Computed values

| Formula | Case | Theory | Remark | net adsorbate charge (Bader partitioning of the electron density) [e] | Adsorbate-induced work function change [eV] | Highest-frequency harmonic mode of the adsorbate [1/cm] |
|---|---|---|---|---|---|---|
| SiHCl3 adsorbate on RuSi(110) in the CsCl structure, terminated by both Ru and Si, carrying 12.3 preadsorbed F per nm² | 0.97 nm² surface supercell | rev-vdW-DF2 | the surface itself rearranges; the layer rearranges into a lower form than its reference; may include a further rebuilding of the surface | 0.05 | -0.16 | 2249 |